DFT results

Q: What does HSEsol give for Al3GaN2P2 (Pm) (remark: doubtful: it includes the strain energy of another functional's geometry)?
A: The formation energy referenced to the Pmn21 phases of Ga₂NP and Al₂NP is 34.52 meV per atom.